ordered MgS₀.₅Se₀.₅ [No. 115] / HSE06 / calculated bandgap 3.9 eV
KCuO [No. 139] / r2SCAN (remark: doubtful) / orientationally averaged effective hole mass (harmonic average) 4.655 m0